Compound; Symmetry; Case; Theory; Remark; Result
the reaction RhCp(CO)2* → Rh(cyclo[CCHCHCHCH])(CO)2* + H* on Rh(211) precovered with 7.9 NH per nm²; -; 1.78 nm² cell; optB88-vdW//rev-vdW-DF2; "the same calculation in rev-vdW-DF2 missed its lab check on clean surfaces' barriers; an adsorbate's ring lies on the surface, and has nearly left its metal; the barrier may be too low, as DFT didn't follow the whole path; DFT didn't follow the whole path; the saddle is mainly another motion than the bond's breaking"; forward activation barrier from the adsorbed reactant 0.92 eV
amorphous In-Ga-Zn oxide (In:Ga:Zn = 1:1:4); -; "O atom (bonded to 2 Ga and 1 Zn; 2.82 Å from the defect) at an O vacancy holding two H (charge 0; as two H on metals; the missing O was bonded to 1 In, 1 Ga and 2 Zn; nearest metals Ga at 1.8 Å, Zn at 2.1 Å, In at 2.4 Å, Zn at 2.6 Å and Ga at 3.3 Å)"; r2SCAN; "not checked against measurements; a learned potential made the glass; with the core hole its sign may differ"; "O 1s XPS binding energy shift (initial-state approximation) referenced to the mean of all O sites in the defect-free film -0.16 eV; O 1s binding energy shift without final-state effects, relative to the same atom in the absence of the defect 0.02 eV"
bare MgO(100); -; etch step CF3I(g) → CF3 (on 2 Mg and 1 O) + I (on 2 Mg), with the surface's Mg-O parted (CF3I breaking its C-I bond), 1.41 nm² cell; transition-state theory on HSE06-D3(BJ)//r2SCAN+rVV10; "not checked against measurements; a lower path may exist"; "log₁₀ of the barrier-crossing rate (s⁻¹ per free site) from the gas phase at 25 °C and 1 Torr -31.3; log₁₀ of the barrier-crossing rate (s⁻¹ per free site) from the gas phase at 250 °C and 1 Torr -17.3; log₁₀ of the barrier-crossing rate (s⁻¹ per free site) from the gas phase at 600 °C and 1 Torr -9.6; log10(k/s⁻¹) for barrier crossing from the adsorbed state at 25 °C -28.2; log10(k/s⁻¹) for barrier crossing from the adsorbed state at 250 °C -10.7; log10(k/s⁻¹) for barrier crossing from the adsorbed state at 600 °C -1.4"
m-zirconia; -; nickel replacing zirconium, charge +1, spin 1/2, about C1 symmetry, nucleus: Ni with 6 O at 1.84 to 2.05 Å, part of the defect, 1.93 Å from the atom with the most spin; r2SCAN on HSE06 geometries; "transition-metal guests' couplings missed their lab check; a lower, rearranged state exists; the orbital term is left out, and may be large"; ⁶¹Ni anisotropic hyperfine interaction constant b (A_∥ = a + 2b) -1.80 MHz
Ga-Zn-O in the amorphous phase (Ga:Zn at. ratio 5:1); -; "Zn atom (bonded to 4 O; 3.97 Å from the defect) at interstitial H (charge +1; as a hydroxyl; nearest metals Ga at 2.4 Å, Ga at 2.4 Å, Ga at 2.6 Å, Zn at 2.7 Å and Zn at 3.1 Å)"; HSE06 on r2SCAN geometries; "such values missed their lab check; a learned potential made the glass"; zinc-67 quadrupolar coupling C_Q -17.2 MHz
amorphous In-Zn oxide (In:Zn = 1:1); -; "Zn atom (with a share of the trapped electrons; neighbours O at 1.95, 1.98 and 2.05 Å; nearest metal In at 2.64 Å; 1.61 Å from the defect) at an O vacancy (charge 0; the missing O was bonded to 3 In and 1 Zn; nearest metals Zn at 1.6 Å, In at 2.0 Å, In at 2.0 Å, In at 2.9 Å and In at 3.1 Å)"; HSE06 ΔSCF on r2SCAN geometries; "not checked against measurements; a learned potential made the glass"; Zn 2p binding energy relative to the average for zinc in the defect-free film 0.31 eV
elementary step Ni(CH₂CHCH₂)* + H* → Ni* + CH₃CHCH₂* on Ni₂Al₃(101̄1) with Al termination; -; -; RPBE//rev-vdW-DF2; "the surface itself rearranges; the saddle is only one stage's, and another may be higher; DFT didn't follow the whole path"; activation barrier from reactants adsorbed at infinite separation 1.41 eV
gaseous nPrCHO; -; name: butanal; binary-encounter-Bethe (BEB) theory on G0W0 levels//ωB97X-D3(BJ); this method missed its lab check; maximum total ionisation cross section by electron impact 12.3 Å²
Si dangling bond with two Si and one O back bonds near the Si(001)/HfSiO₄ interface; -; 0.7 Å into the Si from interface 1, the upper (001) face of Si against HfSiO4, total charge 0, reaction: Si-H + H′2 → Si-H′ + HH′; HSE06; "one path at one site in one model; the products have a lower arrangement; this method missed its lab check"; final-state energy minus the summed energies of the separate neutral passivated site and gas-phase H₂ molecule 0.43 eV
Mo(cyclo[CCHCHCHCH]) adsorbed on Mo/Si-terminated tetragonal MoSi2(110); -; -; optB88-vdW//rev-vdW-DF2; the same calculation in rev-vdW-DF2 missed its lab check; formation energy relative to Mo(s), CH₄(g) and H₂(g) 5.54 eV
InSb (F-43m) at a substitutional Si doping level of 9.0×10²⁰ cm⁻³ (Sb-site dopant fraction x = 6.25%); -; without spin-orbit coupling, r2SCAN+rVV10 cell size and shape kept as before doping, periodically spaced neutral dopants; LAK on r2SCAN geometries; the same calculation in HSE06 missed its lab check; "BM shift (undoped host, RBA, same hole density p) 0.600 eV; rigid-band m*_opt of the dopant-free host at matched hole concentration 0.405 m₀; unscreened plasma energy of the undoped host in the rigid-band approximation at the same hole concentration 1.75 eV"
gas-phase dissociative electron attachment e⁻ + TeH(NHtBu) → TeH + NHtBu⁻; -; -; CCSD(T)//ωB97X-D3(BJ); not checked against measurements; thermochemical onset at 0 K 1.16 eV
hexagonal La2O3; P-3m1; Ge on La's site next to interstitial O, charge 0, spin 1/2, about C1 symmetry, nucleus: O with 1 Ge at 1.76 Å and 3 La at 2.55 to 3.11 Å, part of the defect, 2.19 Å from the atom with the most spin; DD-PBE0 on HSE06 geometries; this charge is never the stable one; "¹⁷O isotropic hyperfine coupling constant -65.9 MHz; ¹⁷O dipolar hyperfine coupling T (A∥ = a_iso + 2T) -65.1 MHz; C_Q(¹⁷O) 6.21 MHz; site spin magnetisation (Voronoi-cell integration) 0.397 electrons"
2H-molybdenum disulfide; -; carbon replacing sulfur neighboring chlorine replacing sulfur, 2H polytype, at the measured lattice, charge 0, C3v symmetry, local vibrational mode: the 2nd highest of 2; r2SCAN; -; "kinetic energy distribution (KED) fraction for the C atom in the defect 0.90; fractional contribution to the mode kinetic energy from a Cl atom in the neighbourhood of the defect 0.03; kinetic energy fraction of the mode localised on the largest contributor of the 3 Mo neighbours at 2.02 Å from the defect C 0.02; 2nd largest fractional contribution to the mode kinetic energy among the 3 Mo neighbours 2.02 Å away from the C of the defect 0.02; kinetic energy fraction of the mode localised on the 3rd largest contributor of the 3 Mo neighbours at 2.02 Å from the defect C 0.02; inclination to the c axis of the motion of the carbon atom in the defect 2 °"
sixfold-coordinated site on GaF₃(011̄2); -; reaction Ga(Me2amd)* + F* + H(Me2amd)(g) → Ga(Me2amd)2* + HF(g) (Me2amd = N,N'-dimethylacetamidinate) at a top Ga atom (originally bonded to 6 F), lateral cell area of 2.01 nm²; HSE06-D3(BJ)//r2SCAN+rVV10; "not checked against measurements; a state may be metastable"; reaction energy of the ligand's uptake 0.51 eV
Si(100)-(2×1), with one H on each dimer atom; -; "band of the bend of CH bonded to two C and Hf (mixed with the C-C stretch of CH bonded to two C and Hf; the 4th highest in wavenumber of 6 such; 2 modes per cell) at the reacting site after the step Si-H* + Hf(MeCp)2Me(OMe) → Si-Hf(MeCp)2(OMe)* + CH4, 1.2 nm² cell"; rev-vdW-DF2; the product may have lower forms; intensity-weighted ⟨ν̃_harm⟩ 927 1/cm